Al<sub>2</sub>AuS<sub>5</sub>Ti (space group Pc); r²SCAN+rVV10; volume 19.2 Å³/atom